Computed values

- double perovskite NbLa2LiO6: mBEEF (remark: doubtful: it includes the strain energy of another functional's geometry) formation enthalpy -3.36 eV atom⁻¹
- Sn3Au6In2Sr4Ge5 (space group Fmm2, no. 42): DFT-r2SCAN formation enthalpy -0.51 eV atom⁻¹
- RhCaC (space group P4_2/mmc, no. 131): DFT (LDA) density of states within about 0.2 eV of the Fermi energy 0.526 states/eV per atom
- TaHf2Cu6As6 (space group P-31m, no. 162): DFT-HSE06 density of states within about 0.4 eV of the Fermi energy 0.256 states/eV per atom